Calculations on one impact of a neutral 25 eV Ar atom on O-covered Ru(0001) (15.9 O nm⁻², added to the bare surface) (incident along the normal, on a line that passes 0.79 Å from O 1.2 Å above the top and 0.77 Å from Ru at the top, slab at 0 K) with r2SCAN molecular dynamics (remark: not checked against measurements; one trajectory, not a mean) yield an Ar kinetic energy after reflection of 3.84 eV, a scattered Ar energy normalized to its incident energy of 15.4 %, an angle of reflection θr of Ar relative to the normal of 13 deg and a scattering angle of reflected Ar relative to the incident direction of 167 deg. Calculations on the band of the Si-O stretch of OH bonded to Si (2 modes per cell) at the reacting site before the step Hf-O-H* + GaMe3 → Hf-O-GaMe2* + CH4 (earlier: HfCl4 binds at O-H and loses Cl as HCl, then H2O replaces the grafted group's Cl with OH, releasing HCl (three times)) on α-cristobalite SiO2(101) with 4.9 single silanols per nm² (1.6 nm² cell) with rev-vdW-DF2 yield a mean length of the bonds involved in the stretch of 1.629 Å.